| compound | symmetry | system | functional | computed band gap [eV] |
|---|---|---|---|---|
| SnGe5SeTe5 | Cm | ε_[001] = -1.5%, uniaxial | DFT-LDA | 0.25 |